Computed values

| Compound | Space group | Case | Theory | Work function [eV] |
|---|---|---|---|---|
| Ag₆O₈(SO₄) | F4̄3m | (1 1 0) face | r2SCAN | 6.26 |
| hafnium selenide (Hf₃Se₄) | P6₃/m | (112̄0) face | r2SCAN | 3.94 |
| molybdenum technetium silicide (MoTc₄Si₃) | I4/mcm | (1 0 1) face | r2SCAN | 4.76 |
| BaHg5 | P6/mmm | (11-20) surface | r2SCAN | 3.41 |